First-principles data

Bi2TiO5 (Pnma, #62) by r²SCAN + SOC → spin splitting ΔE_VB 0.00 meV, valence-band spin-splitting strength α_v 0.00 eV Å, energy separation of the spin-split conduction bands 0.00 meV, spin-splitting coefficient α_CB 0.00 eV Å
CoNi2Rh9 (P4/mmm, #123) by r²SCAN → net spin moment 0.8 Bohr magnetons per atom
Ni2CuSb (I4/mmm, #139) by r²SCAN → absorption cross section per unit volume of a small sphere in water from 400 to 700 nm 17 μm²/μm³, absorption cross section per unit volume of a small sphere in water from 700 to 1350 nm 12 μm²/μm³
TiVP2 (P-3m1, #164) by r²SCAN → average atomic basin volume of titanium from Bader analysis 9.5 Å3, average atomic basin volume of vanadium from Bader analysis 9.9 Å3, average atomic basin volume of phosphorus from Bader analysis 20.5 Å3